{"compound": "CeNPt", "space_group": "P4/nmm, no. 129", "method": "r2SCAN", "magnetization M [μ_B/atom]": 0.0}
{"compound": "mercurous perrhenate", "space_group": "P1̄, no. 2", "method": "HSE06", "computed smallest valence-to-conduction band separation at the same k-point [eV]": 3.65}
{"compound": "yttrium orthoscandate", "space_group": "R3c, no. 161", "method": "r2SCAN", "ε_s": 18, "observed": "YScO3 (amorphous): static permittivity 17 (film)"}
{"compound": "CuSiTi", "space_group": "Pnma, no. 62", "method": "r2SCAN+rVV10", "volume-normalized absorption cross-section of a small spherical particle in water, averaged over λ = 700–1350 nm [μm² per μm³]": 4.6, "volume-normalized absorption cross-section of a small spherical particle in water, averaged over λ = 400–700 nm [μm² per μm³]": 14.4}